Calculated properties

Boltzmann equation in r²SCAN gives hexagonal Ca₃(BO₃)P (#194) a share of the lattice thermal conductivity that is tunnelling between modes at 300 K by the Boltzmann equation in r2SCAN of 9.91 %, a ratio of the best direction's lattice thermal conductivity to the worst's at 300 K by the Boltzmann equation in r2SCAN of 1.15, a lattice thermal conductivity in r2SCAN at 300 K in the worst direction of 3.18 W/(m K), a mean width of the phonons, as a share of their frequency, at 300 K by the Boltzmann equation in r2SCAN of 2.46 % and a mean lattice thermal conductivity at 300 K by the Boltzmann equation in r2SCAN of 3.33 W/(m K).
Boltzmann equation in r²SCAN predicts that tetragonal Al₂SiTe (#122) has a share of the lattice thermal conductivity that is tunnelling between modes at 300 K by the Boltzmann equation in r2SCAN of 0.67 %, a ratio of the best direction's lattice thermal conductivity to the worst's at 300 K by the Boltzmann equation in r2SCAN of 1.10, a lattice thermal conductivity in its worst direction at 300 K by the Boltzmann equation in r2SCAN of 14.77 W/(m K), a mean width of the phonons, as a share of their frequency, at 300 K by the Boltzmann equation in r2SCAN of 0.67 % and a mean lattice thermal conductivity in r2SCAN at 300 K of 15.78 W/(m K).
Boltzmann equation in r²SCAN gives HgBeTe2 (I-42d) a share of the lattice thermal conductivity that is tunnelling between modes at 300 K by the Boltzmann equation in r2SCAN of 5.32 %, a ratio of the best direction's lattice thermal conductivity to the worst's at 300 K by the Boltzmann equation in r2SCAN of 1.17, a lattice thermal conductivity in its worst direction at 300 K by the Boltzmann equation in r2SCAN of 1.47 W/(m K), a mean width of the phonons, as a share of their frequency, at 300 K by the Boltzmann equation in r2SCAN of 2.49 % and a mean lattice thermal conductivity in r2SCAN at 300 K of 1.6 W/(m K).
Boltzmann equation in r²SCAN predicts that Zn3BeSe4 (P-43m) has a share of the lattice thermal conductivity that is tunnelling between modes at 300 K by the Boltzmann equation in r2SCAN of 0.95 %, a ratio of the best direction's lattice thermal conductivity to the worst's at 300 K by the Boltzmann equation in r2SCAN of 1.00, a lattice thermal conductivity in its worst direction at 300 K by the Boltzmann equation in r2SCAN of 15.96 W/(m K), a mean width of the phonons, as a share of their frequency, at 300 K by the Boltzmann equation in r2SCAN of 0.66 %, a mean lattice thermal conductivity at 300 K by the Boltzmann equation in r2SCAN of 15.96 W/(m K) and a mean lattice thermal conductivity in r2SCAN at 300 K in grains of 20 nm of 3.41 W/(m K).